We ran r2SCAN+rVV10 on K3Ce3MgS8 (R-3m) and found that its plasma frequency is 0.16 eV, its rms Fermi velocity is 0.15 ×10⁵ m/s, its resistivity times mean free path is 333 ×10⁻¹⁶ Ω m², its lowest plasma frequency is 0.02 eV, its highest plasma frequency is 0.20 eV and its resistivity times mean free path along best axis is 224 ×10⁻¹⁶ Ω m². We ran DFT-r2SCAN on BaPdSi2 (Pmmn) and found that its plasma frequency is 3.95 eV, its rms Fermi velocity is 6.44 ×10⁵ m/s, its resistivity times mean free path is 21.7 ×10⁻¹⁶ Ω m², its lowest plasma frequency is 0.98 eV, its highest plasma frequency is 4.99 eV and its resistivity times mean free path along best axis is 13.6 ×10⁻¹⁶ Ω m². When NiPtBi (P-3m1) is calculated with r2SCAN+rVV10, the plasma frequency is 3.88 eV, the rms Fermi velocity is 4.41 ×10⁵ m/s, the resistivity times mean free path is 16.7 ×10⁻¹⁶ Ω m², the lowest plasma frequency is 2.74 eV, the highest plasma frequency is 4.33 eV and the resistivity times mean free path along best axis is 13.8 ×10⁻¹⁶ Ω m². We ran DFT-r2SCAN on Y3PtZn3 (Imm2) and found that its plasma frequency is 3.22 eV, its rms Fermi velocity is 3.39 ×10⁵ m/s, its resistivity times mean free path is 17.3 ×10⁻¹⁶ Ω m², its lowest plasma frequency is 2.00 eV, its highest plasma frequency is 3.94 eV and its resistivity times mean free path along best axis is 12.1 ×10⁻¹⁶ Ω m². We ran DFT-r2SCAN on NiRhAl2 (Pmma) and found that its plasma frequency is 4.90 eV, its rms Fermi velocity is 5.28 ×10⁵ m/s, its resistivity times mean free path is 12.0 ×10⁻¹⁶ Ω m², its lowest plasma frequency is 4.41 eV, its highest plasma frequency is 5.33 eV and its resistivity times mean free path along best axis is 9.95 ×10⁻¹⁶ Ω m². We ran DFT-r2SCAN on Sc3CuC4 (Immm) and found that its plasma frequency is 3.16 eV, its rms Fermi velocity is 3.84 ×10⁵ m/s, its resistivity times mean free path is 20.2 ×10⁻¹⁶ Ω m², its lowest plasma frequency is 2.33 eV, its highest plasma frequency is 3.81 eV and its resistivity times mean free path along best axis is 14.0 ×10⁻¹⁶ Ω m². We ran DFT-r2SCAN on BaSr6Mg (Amm2) and found that its plasma frequency is 1.58 eV, its rms Fermi velocity is 2.70 ×10⁵ m/s, its resistivity times mean free path is 57.0 ×10⁻¹⁶ Ω m², its lowest plasma frequency is 1.19 eV, its highest plasma frequency is 1.94 eV and its resistivity times mean free path along best axis is 40.5 ×10⁻¹⁶ Ω m². We ran DFT-r2SCAN on HgInF (P4/nmm) and found that its plasma frequency is 3.15 eV, its rms Fermi velocity is 9.34 ×10⁵ m/s, its resistivity times mean free path is 48.3 ×10⁻¹⁶ Ω m², its lowest plasma frequency is 1.64 eV, its highest plasma frequency is 3.68 eV and its resistivity times mean free path along best axis is 37.0 ×10⁻¹⁶ Ω m². When V2RhC (R-3m) is calculated with DFT-r2SCAN, the plasma frequency is 5.14 eV, the rms Fermi velocity is 3.64 ×10⁵ m/s, the resistivity times mean free path is 7.74 ×10⁻¹⁶ Ω m², the lowest plasma frequency is 2.80 eV, the highest plasma frequency is 5.98 eV and the resistivity times mean free path along best axis is 5.88 ×10⁻¹⁶ Ω m². When Ti2CBi (P63/mmc) is calculated with DFT-r2SCAN, the plasma frequency is 4.99 eV, the rms Fermi velocity is 4.37 ×10⁵ m/s, the resistivity times mean free path is 10.6 ×10⁻¹⁶ Ω m², the lowest plasma frequency is 2.66 eV, the highest plasma frequency is 5.81 eV and the resistivity times mean free path along best axis is 7.77 ×10⁻¹⁶ Ω m². We ran DFT-r2SCAN on Y2Co2B2C (C2/m) and found that its plasma frequency is 3.03 eV, its rms Fermi velocity is 3.43 ×10⁵ m/s, its resistivity times mean free path is 19.4 ×10⁻¹⁶ Ω m², its lowest plasma frequency is 2.31 eV, its highest plasma frequency is 3.63 eV and its resistivity times mean free path along best axis is 13.8 ×10⁻¹⁶ Ω m². When LaCu2Sb2O4Se2 (I4/mmm) is calculated with r2SCAN+rVV10, the plasma frequency is 1.97 eV, the rms Fermi velocity is 3.64 ×10⁵ m/s, the resistivity times mean free path is 47.6 ×10⁻¹⁶ Ω m², the lowest plasma frequency is 0.60 eV, the highest plasma frequency is 2.37 eV and the resistivity times mean free path along best axis is 33.0 ×10⁻¹⁶ Ω m². When Ag8Ga2Al (C2/m) is calculated with DFT-r2SCAN, the plasma frequency is 7.01 eV, the rms Fermi velocity is 10.7 ×10⁵ m/s, the resistivity times mean free path is 11.3 ×10⁻¹⁶ Ω m², the lowest plasma frequency is 6.70 eV, the highest plasma frequency is 7.39 eV and the resistivity times mean free path along best axis is 10.7 ×10⁻¹⁶ Ω m². When Nb3Fe (P21/m) is calculated with DFT-r2SCAN, the plasma frequency is 3.65 eV, the rms Fermi velocity is 3.39 ×10⁵ m/s, the resistivity times mean free path is 13.2 ×10⁻¹⁶ Ω m², the lowest plasma frequency is 2.46 eV, the highest plasma frequency is 5.02 eV and the resistivity times mean free path along best axis is 7.24 ×10⁻¹⁶ Ω m². When SrIrPtGa2 (P4/nmm) is calculated with DFT-r2SCAN, the plasma frequency is 4.29 eV, the rms Fermi velocity is 5.23 ×10⁵ m/s, the resistivity times mean free path is 14.8 ×10⁻¹⁶ Ω m², the lowest plasma frequency is 3.45 eV, the highest plasma frequency is 4.66 eV and the resistivity times mean free path along best axis is 12.3 ×10⁻¹⁶ Ω m². We ran DFT-r2SCAN on HfTa2Ga4 (I4/mmm) and found that its plasma frequency is 2.80 eV, its rms Fermi velocity is 4.89 ×10⁵ m/s, its resistivity times mean free path is 32.4 ×10⁻¹⁶ Ω m², its lowest plasma frequency is 2.64 eV, its highest plasma frequency is 2.88 eV and its resistivity times mean free path along best axis is 30.0 ×10⁻¹⁶ Ω m². We ran DFT-r2SCAN on YIrP (P63/mmc) and found that its plasma frequency is 5.60 eV, its rms Fermi velocity is 6.40 ×10⁵ m/s, its resistivity times mean free path is 10.7 ×10⁻¹⁶ Ω m², its lowest plasma frequency is 3.16 eV, its highest plasma frequency is 6.48 eV and its resistivity times mean free path along best axis is 8.22 ×10⁻¹⁶ Ω m². We ran DFT-r2SCAN on Mn3Ni12Ga (P4/mmm) and found that its plasma frequency is 4.33 eV, its rms Fermi velocity is 4.28 ×10⁵ m/s, its resistivity times mean free path is 13.2 ×10⁻¹⁶ Ω m², its lowest plasma frequency is 3.84 eV, its highest plasma frequency is 4.56 eV and its resistivity times mean free path along best axis is 11.3 ×10⁻¹⁶ Ω m². When Sr2Ag3Zn (Fmmm) is calculated with DFT-r2SCAN, the plasma frequency is 4.85 eV, the rms Fermi velocity is 6.77 ×10⁵ m/s, the resistivity times mean free path is 15.3 ×10⁻¹⁶ Ω m², the lowest plasma frequency is 4.21 eV, the highest plasma frequency is 5.23 eV and the resistivity times mean free path along best axis is 13.2 ×10⁻¹⁶ Ω m². When SrAg2Sb2 (I4/mmm) is calculated with r2SCAN+rVV10, the plasma frequency is 3.54 eV, the rms Fermi velocity is 5.20 ×10⁵ m/s, the resistivity times mean free path is 22.6 ×10⁻¹⁶ Ω m², the lowest plasma frequency is 3.40 eV, the highest plasma frequency is 3.79 eV and the resistivity times mean free path along best axis is 18.1 ×10⁻¹⁶ Ω m². When Sc3Ge2 (R-3) is calculated with DFT-r2SCAN, the plasma frequency is 1.43 eV, the rms Fermi velocity is 1.69 ×10⁵ m/s, the resistivity times mean free path is 43.8 ×10⁻¹⁶ Ω m², the lowest plasma frequency is 1.13 eV, the highest plasma frequency is 1.55 eV and the resistivity times mean free path along best axis is 38.9 ×10⁻¹⁶ Ω m². When Sc5In3 (P63/mcm) is calculated with DFT-r2SCAN, the plasma frequency is 1.71 eV, the rms Fermi velocity is 1.48 ×10⁵ m/s, the resistivity times mean free path is 27.2 ×10⁻¹⁶ Ω m², the lowest plasma frequency is 1.67 eV, the highest plasma frequency is 1.78 eV and the resistivity times mean free path along best axis is 24.1 ×10⁻¹⁶ Ω m². We ran r2SCAN+rVV10 on Y6ScSe8 (Fm-3m) and found that its plasma frequency is 4.10 eV, its rms Fermi velocity is 6.29 ×10⁵ m/s and its resistivity times mean free path is 19.8 ×10⁻¹⁶ Ω m². When Sr3Au4Sn2 (C2/m) is calculated with DFT-r2SCAN, the plasma frequency is 3.59 eV, the rms Fermi velocity is 5.31 ×10⁵ m/s, the resistivity times mean free path is 21.7 ×10⁻¹⁶ Ω m², the lowest plasma frequency is 2.42 eV, the highest plasma frequency is 4.83 eV and the resistivity times mean free path along best axis is 11.8 ×10⁻¹⁶ Ω m².